First-principles data

When ZnHgMg2Te4 [Pmm2] is calculated with r2SCAN, the volume is 32.8 Å³/atom.
When Cd2SrSi2 [I4/mmm] is calculated with MACE-MPA-0 (machine-learned potential), the volume is 22.8 Å³/atom.
We ran GFN1-xTB (tight binding) on Al6P4AsSb [P3m1] and found that its volume is 21.9 Å³/atom.
We ran HISS+SOC on Sc3RhZn2 [P4/mmm] and found that its volume is 17.9 Å³/atom.
We ran mBEEF on Nb3Ru [P4/mmm] and found that its volume is 16.5 Å³/atom.
When SnCu2Br6 [R-3] (at 4 GPa) is calculated with rVV10, the volume is 24.5 Å³/atom.
When AlGaCu2O4 [P-3m1] (at 8 GPa) is calculated with r2SCAN, the volume is 10.0 Å³/atom.
When ZnCd3S4 [P-43m] is calculated with PET-OMAD-S (machine-learned potential), the volume is 23.2 Å³/atom.